We ran PBEsol on Al₆SbPAs₄ (Cm) and found that its mean interatomic distance between phosphorus and its 4 nearest neighbouring atoms is 2.400 Å and its mean interatomic distance between antimony and its 4 nearest neighbouring atoms is 2.618 Å.
We ran r2SCAN+D3(BJ) on NbS2F2 (P-1) and found that its formation enthalpy is -2.09 eV/atom.